DFT results

Crystal	Symmetry	System	Theory	Remark	Result	experiment
InGaAlAs3	C2	Sb dopant on an As site (next to 1 Al, 1 Ga and 2 In), 1 in 18	MACE-MPA-0 (machine-learned potential)	-	substitution energy 0.57 eV	-
SnSb3Te6	-	2D sheet	r2SCAN+D3(BJ)-ATM	doubtful	electronic density of states near the Fermi level (within about 0.4 eV) 0.340 states/eV per atom	-
Y3RhIn2Al3	P-62m	-	PBEsol	-	elastic stiffness constant C44 77.34 GPa; VRH Poisson's ratio 0.233; isotropic aggregate V_P 5.203 km/s; polycrystalline transverse sound velocity 3.070 km/s; Debye temperature Θ_D from the average sound velocity 365.6 K	-
scheelite-type BaMoO4	I41/a	-	DD-r2SCANH	-	calculated largest eigenvalue gap in the neighborhood of the Fermi level 7.060 eV; calculated highest occupied to lowest unoccupied eigenvalue gap 7.060 eV	optical gap 4.5 eV (scheelite, powder, ball-milled 5 h at 500 rpm, crystallite size 24 nm, UV-Vis absorption)
Sr2CuAu3Sn4	P1	-	WC	-	electronic density of states near the Fermi level (within about 0.4 eV) 0.386 states/eV per atom	-
In7AsSb6	I-4m2	Cd substituting for In (site 2 of 4), 1 in 14	r²SCAN	-	length of lattice vector a 4.574 Å; lattice parameter c 45.64 Å; ⟨d_NN⟩ (dopant site, 4-fold coordination) 2.806 Å; change in average atomic volume -0.380 %	-
Mg5PdAg4	-	(101)-cut slab, about 13 Å thick ({510} on the underlying cubic axes)	PBEsol	-	work function 3.79 eV	-
Cu3In2	P-3m1	-	r²SCAN	-	electronic density of states near the Fermi level (within about 0.4 eV) 0.223 states/eV per atom	-
ZrMoN(100)	P4/nmm	4.8 Å film	SCAN+rVV10	-	calculated band gap E_g 0.00 eV	-
Pd5AuIn6(001)	P2/m	20.9 Å film	r²SCAN	doubtful: it includes the strain energy of another functional's geometry	surface energy 0.74 J/m^2	-
Sc2Mn2Ga2C(010)	C2/m	8.2 Å film	HSE06	doubtful: it includes the strain energy of another functional's geometry	surface energy 0.14 J/m^2	-
Hf2PtS3Se3	-	neutral vacancy on the S sublattice (site 1 of 3) in a sheet, 27-atom cell	PBEsol	-	conduction band minimum below the vacuum level 5.36 eV	-
MgZn2Se3(100)	I-4m2	10.1 Å film	r2SCAN+D3(BJ)	-	conduction band minimum below the vacuum level 3.49 eV	-
CaTi2O4	Cmcm	Ag dopant on a Ca site, 1 in 6	r²SCAN	-	substitution energy 4.43 eV	-
BaMg4In8	C2/m	neutral interstitial H, 26-atom cell, from the pure elements	PBEsol	-	defect formation energy 0.21 eV	-
WSTe(001)	F-43m	10.2 Å film	PBEsol	-	surface energy 0.57 J/m^2	-